DFT results

Calculations on an F atom (bonded to N of the surface; accepting an H bond from O) of reacted F2 (split into HF (with H from the slab, with no bond to the surface) and F (on N)) on β-Si3N4(0001) slab terminated by 6.0 OH and 6.0 NH per square nanometer of surface (coverage 0.67 per nm²) with HSE06 ΔSCF on r²SCAN+rVV10 geometries (remark: its lab check passed, but had no case like this; the surface is metastable, as it has a lower form; other products may be lower; less sure, as electrons probably drifted into a level that the hole pulls down) yield a BE(F 1s) relative to E_vac of the surface prior to adsorption (single-line experimental calibration) of 691.94 eV.
Calculations on polar orthorhombic Hf0.5Zr0.5O2 (space group Pca2₁) ((101) film at -3% biaxial strain, one quasi-random Hf16Zr16O64 cell) with DFT (PBEsol) (remark: not checked against measurements) yield a unit-cell parameter a of 5.244 angstrom, a b of 4.883 angstrom and a c of 5.048 angstrom.
Calculations on missing O atom near the interface of amorphous SiO2 with amorphous InGaZnO4, atomistic model 2 (2.9 Å into the amorphous SiO2 from interface 1, at a site bonded to 2 Si) with HSE06 hybrid DFT (remark: one site in one model; a metastable level; the defect moves or rebonds away from this site; includes a wider rearrangement of the stack; the carrier is trapped on other atoms nearby; not converged with the cell's size; this method missed its lab check) yield a trap energy ET − EV for the +1/0 transition, with respect to the a-InGaZnO4 valence band of 1.91 eV, a conduction band minimum of amorphous InGaZnO4 minus the (+1/0) charge transition level of 0.71 eV, a trap energy ET − EV for the +1/0 transition, with respect to the a-SiO2 valence band of 3.23 eV and a conduction band minimum of amorphous SiO2 minus the (+1/0) charge transition level of 4.25 eV.
With DFT (PBEsol), we obtain for a Pd dopant on a Si site (Pd_Si) in TiSi2 in Fddd, orthorhombic (with a the shortest axis and c the longest) (remark: not checked against measurements) a relative formation energy of Pd (most stable site = 0) under extreme Ti-rich conditions, at which a native defect forms at no energy cost of 0.00 eV, a relative formation energy of Pd (most stable site = 0) under extreme Si-rich conditions, at which a native defect forms at no energy cost of 4.05 eV and an E_f − E_f,min for Pd sites at mid-range chemical potentials of 1.41 eV.
With r²SCAN on HSE06 geometries, we obtain for a Cu dopant on a Zr site (Cu_Zr) in monoclinic ZrO2 in P2_1/c, monoclinic (charge +2, spin 3/2, about C1 symmetry, nucleus: O with 3 Zr at 2.09 to 2.16 Å, 3.93 Å from the atom with the most spin) (remark: a lower, rearranged state exists; the ground state is unsure; the sign means little, as η is near 1) an e²qQ/h for ¹⁷O of -1.43 MHz.
With BEEF-vdW on rescaled rev-vdW-DF2 geometries, we obtain for O in place of one Ir atom 0.7 Å below the stepped Ir(211) surface (O relaxes off the site) (remark: the same calculation in rev-vdW-DF2 missed its lab check on pure metals; metastable, as the impurity lies over 1 eV lower away from the site) a substitution energy ΔE_sub (O reservoir: H2O gas minus H2, Ir reservoir: solid Ir) of 2.04 eV and an E_seg (vs. equivalent site 4.6 Å deep, negative when this site is preferred) of -2.16 eV.
Calculations on an isolated neutral K–Rh atom pair (lowest electronic state found, spin-unrestricted) with scalar-relativistic CCSD(T) (remark: unlike r2SCAN's) yield a Nα − Nβ at R = 0.4 Å of 0.00.
Calculations on an O atom (bonded to 2 Ga and 1 Zn; 2.95 Å from the defect) at interstitial H (charge -1; as H on metal; nearest metals In at 1.8 Å, Ga at 3.0 Å, Ga at 3.0 Å, In at 3.0 Å and Zn at 3.1 Å) in low-density a-InGaZnO4 (ρ = 4.75 g/cm³) with LAK on r²SCAN geometries (remark: such values missed their lab check; a learned potential made the glass; usually not the lowest form at this charge) yield a NQCC C_Q for ¹⁷O of 5.66 MHz.
Calculations on the reaction Al* + TMEDA(g) → Al(TMEDA)* (TMEDA = tetramethylethylenediamine) at a top Al atom (originally bonded to 2 O and 2 F) on F-covered amorphous Al2O3 (7.2 F atoms/nm²) (1.11 nm² cell) with rev-vdW-DF2//r²SCAN+rVV10 (remark: not checked against measurements; one patch of a glass that a learned potential made; the surface is metastable, as it has a lower form) yield an energy change on ligand uptake of -1.94 eV.
With ωB97M-V/SMD//B3LYP-D4, we obtain for the second transition state in the aqueous cleavage of the Ti-N bond of Ti(OH)3-NHTi(OH)3 (a cluster model of the oxidised surface of a nitride of Ti) by acetic acid (3 further explicit waters, etchant at 1 mol/L, a path on which the metal first binds the new group; at this point: Ti-N breaks) a Ti–N(leaving group) Wiberg bond index of 0.04, an IAO-derived charge of the titanium center of 1.50 e and a charge of the departing N atom in the intrinsic atomic orbital basis of -0.90 e.
With LAK, we obtain for eta-MgZn2 in P6_3/mmc, hexagonal (r2SCAN structure) a resistivity–mean free path product for transport along a, constant-λ approximation of 17.2 ×10⁻¹⁶ Ω m², a ρ₀λ product along c (constant mean free path approximation) of 17.9 ×10⁻¹⁶ Ω m² and a ρ×λ figure of merit (constant mean free path, from the isotropic average of the conductivity tensor) of 17.4 ×10⁻¹⁶ Ω m².
With r2SCAN meta-GGA, we obtain for an O atom (bonded to 4 In; 2.96 Å from the defect) at interstitial H (charge -1; as a hydroxyl; nearest metals Ga at 2.4 Å, In at 2.7 Å, In at 2.7 Å, In at 2.8 Å and In at 2.8 Å) in amorphous In-Ga-Zn oxide (In:Ga:Zn = 2:1:1) (remark: not checked against measurements; a learned potential made the glass; metals trap two of the electrons, and in HSE06 such forms are almost never as stable as charge +1; without the cell's charged background, about 0.2 eV higher per unit of positive charge; with the core hole its sign may differ) a ΔEB(O 1s, initial state) with respect to the pristine-film O average of -0.35 eV and a ΔEB(O 1s, initial state) with respect to the same site in the defect-free cell of -0.29 eV.
Calculations on an extra Ru atom in amorphous silicon oxycarbide with 9% C and no H (mean over cells' lowest sites) with DD-PBE0 on r²SCAN geometries (remark: not checked against measurements; the glass is a bond-switching model) yield an acceptor ionization energy (0/-1) of 5.39 eV.
Calculations on gaseous SiH2(OtBu)⁻ (singlet, anion of: (tert-butoxo)dihydridosilicon) with ωB97X-D3(BJ) yield a zero-point energy correction of 3.822 eV.
With rev-vdW-DF2, we obtain for Al(NMe2)3 adsorbed on bare NiAl(110) (coverage 1.08 per nm², intact) a shortest bond from adsorbate Al to surface Ni of 2.38 angstrom.
With HSE06 on r²SCAN geometries, we obtain for a Ga atom (bonded to 4 O; 3.16 Å from the defect) at an O vacancy holding one H (charge -1; as H on metal; the missing O was bonded to 3 Ga; nearest metals Ga at 1.7 Å, Ga at 1.9 Å, Ga at 2.3 Å, Ga at 3.4 Å and Ga at 3.6 Å) in glassy Ga2O3 (remark: such values missed their lab check; a learned potential made the glass; metals trap two of the electrons, and in HSE06 such forms are almost never as stable as charge +1; the sign means little, as η is near 1) a C_Q(⁷¹Ga) of -17.8 MHz.
Calculations on Hf0.5Zr0.5O2:La (Pca2₁, 6.25% cation-site substitution, 1.56% of O sites vacant for charge balance) ((111) film at +1% biaxial strain, one quasi-random Hf15Zr15La2O63 cell, single domain, axis 1 the long one and 3 along the polarization as counted from fluorite) with DFT-LDA (remark: not checked against measurements) yield a piezoelectric coefficient e33 of -1.48 C/m2, a piezoelectric coefficient e31 of -1.40 C/m2, a piezoelectric coefficient e32 of -1.62 C/m2, a piezoelectric coefficient e15 of -0.20 C/m2 and a piezoelectric coefficient e24 of 0.71 C/m2.
Calculations on interstitial H in amorphous In-Ga-O with an In/Ga atomic ratio of 2/1 (mean over samples) with DD-PBE0 (remark: a learned potential made the glass; not checked against measurements; some of its traps are shallow in r2SCAN, and may ionise in a larger cell) yield a thermodynamic (+1/-1) level measured downwards from the conduction band minimum, with the site optimized separately for each charge state of -0.49 eV.
With r²SCAN+rVV10, we obtain for an M-phase (P21/c) HfO2 (-101) film with 8 layers of metal ions and vacuum on both sides (with 5 H2O taken up on each face per 35 Å² cell) (remark: not checked against measurements; some molecules are loosely bound and turn easily; sensitive to the arrangement of H) an effective coordination number in cation layer 7, counted from the surface with the higher vacuum level of 6.8 and an effective coordination number in cation layer 8, counted from the surface with the higher vacuum level of 6.7.
Calculations on Si-doped polar orthorhombic (Pca2_1) ZrO2 with Si on 3.12% of the cation sites and uncompensated vacancies on 1.56% of the O sites (stress-free, one quasi-random Zr31SiO63 cell) with r²SCAN+rVV10 yield an effective coordination of Si atoms of 5.2, a mean Si bond length of 1.798 angstrom, an effective coordination of Zr atoms of 6.6, a mean Zr bond length of 2.142 angstrom, an effective coordination of O atoms of 3.3 and a mean O bond length of 2.119 angstrom.
Calculations on a Zn atom (bonded to 4 O at 1.94 to 2.08 Å) in amorphous Ga-Zn oxide (Ga:Zn = 1:5) (defect-free, quenched sample 1) with r2SCAN meta-GGA (remark: such values missed their lab check; a learned potential made the glass) yield a ⁶⁷Zn NMR quadrupolar coupling parameter C_Q of 12.7 MHz and an asymmetry parameter of the nuclear quadrupole interaction of 0.56.
Calculations on the reaction AlH(CH3)2F* + RuF4* → Al(CH3)2F* + RuHF4* on Al-terminated RuAl(100) with RPBE//rev-vdW-DF2 (remark: the barrier may be too low, as DFT didn't follow the whole path; a much lower path may exist) yield a reaction barrier referenced to the separately adsorbed reactants of 1.44 eV.
Calculations on Co solute atom at the [1-10]-axis Σ3 symmetric tilt CSL boundary on the (111) plane of bcc Nb (one solute atom per 0.76 nm²) with DFT (PBEsol) (remark: the same calculation in r2SCAN missed its lab check; a lower structure of the clean boundary exists) yield a solute segregation energy to the lowest-energy site from a substitutional site in bulk Nb (negative if bound) of -1.08 eV.
With transition-state theory on HSE06-D3(BJ)//r²SCAN+rVV10, we obtain for the reaction GeH3* + H* → GeH2* + H2(g) (elimination from an adsorbed fragment; the group's H leaves with the other site's H, and its Ge atom bonds to that site) at the two atoms of one dimer (Si-GeH3 and Si-H) on H/Si(001)-(2×1), H-covered everywhere but the reaction site (2.36 nm² cell) (remark: not checked against measurements; a lower path may exist; the saddle may be that of another motion) a log10 of k in 1/s for the activated step at a temperature of 400 °C of -5.8, a log10 of k in 1/s for the activated step at a temperature of 600 °C of -0.9, a log10 of k in 1/s for the activated step at a temperature of 800 °C of 2.1 and a log10 of k in 1/s for the activated step at a temperature of 1000 °C of 4.2.
Calculations on a Fe dopant on a Zn site (Fe_Zn) in zinc-blende ZnSe with r2SCAN meta-GGA yield a QTAIM charge of the Fe atom with the defect in the +1 charge state of 1.14 e, a QTAIM charge of the Fe atom with the defect in the 0 charge state of 0.98 e and a QTAIM charge of the Fe atom with the defect in the -1 charge state of 0.64 e.
With DD-r²SCAN, we obtain for K in an interstitial position (K_i) in alpha-quartz SiO2 (net spin 1 μB at charge 0 and 0 μB at charge -1, in a metastable form at charge 0) (remark: one charge is never the lowest (negative U); such barriers missed their lab check, and real ones can be far lower) a ΔEb for electron capture, q = 0 (classical, from potential energy curves along the configuration coordinate) of 0.39 eV and a Marcus barrier for electron capture in charge state 0 of 0.06 eV.
Calculations on an isolated neutral Au–Bi atom pair (lowest electronic state found, relative to the separate atoms) with scalar-relativistic PBE0 (remark: not checked against measurements; lacks spin-orbit coupling, which matters here) yield an interaction potential at an internuclear distance of 2 Å of 2.488 eV, an interaction potential at an internuclear distance of 2.2 Å of -0.741 eV and an interaction potential at an internuclear distance of 2.4 Å of -1.891 eV.
With PBEsol on r²SCAN+rVV10 geometries, we obtain for an unsupported 8-cation-layer Hf0.5Zr0.5O2 (001) slab cleaved from the antipolar Pbca phase (indexed on a 10.0 × 5.2 × 5.1 Å cell, Hf and Zr in alternate planes, bare) (remark: not checked against measurements) a surface energy γ (mean of both faces) of 1.77 J/m^2, an E − E(bulk monoclinic P21/c) of 404.2 meV per cation, a relative energy of the parent bulk polymorph, referenced to bulk monoclinic P21/c of 41.1 meV per cation and an absolute vacuum-level difference between the two surfaces of 0.00 eV.
Calculations on an N dangling bond (backed by three Si) near the interface of Si3N4 on Si(111) (5.2 Å into the amorphous Si3N4 from interface 1, total charge 0, reaction: N• + H2 → N-H + H) with r²SCAN + transition-state theory with a kT/h prefactor (remark: one path at one site in one model; not checked against measurements) yield a log10 kr (s⁻¹, ZPE-corrected, T = 125 °C) of 10.4 and a log10 kr (s⁻¹, ZPE-corrected, T = 400 °C) of 11.6.
Calculations on the reaction H2O* + I* → HI* + OH* on Si-terminated Mo3Si(110) with optB88-vdW//rev-vdW-DF2 (remark: not checked against measurements) yield a ΔE_rxn (species adsorbed separately) of 0.67 eV.
Calculations on Pt2Al in Pmma, orthorhombic (r2SCAN structure, axes b < c < a) with HSE06 hybrid DFT yield a mean Fermi velocity vF of 4.54 ×10⁵ m/s.
With r²SCAN + Kubo-Greenwood on PBEsol geometries, we obtain for H atoms randomly occupying interstitial sites in W in Im-3m, cubic (6.0 per 100 lattice sites, atoms at rest, averaged over directions) (remark: not checked against measurements) an electrical resistivity in the T → 0 limit of 4.4 uOhm cm and a ratio of residual resistivity ρ0 to defect content of 0.73 μΩ cm per % of sites.